Calculated properties

At the PET-OMat level, OsPrC2 (space group Amm2, no. 38) shows an isochore slope dP/dT at room temperature computed with a machine-learned force field of 0.14 MPa/K.
At the r2SCAN, on the structure from HSE06, of the electrons alone, at long wavelengths level, Nowotny–Juza ZnLiP shows a n_r2SCAN of 2.968 and a r2SCAN birefringence of 0.000.
According to r2SCAN, from the optical spectrum, Bi2O5B (space group Cmc21, no. 36) has a Drude plasma frequency of 2.19 eV.
According to PBEsol, CaTiO3 (space group R3c) has an E_form of -3.24 eV/atom. In the lab, CaTiO3 (perovskite, Pnma) shows a formation enthalpy of -397 kcal/mol, or -3.44 eV/atom (298 K).